Task: estimate the r2SCAN result for orthorhombic WGd3B7 (space group Cmcm, No. 63).
Answer: DOS at EF 0.17 per eV per atom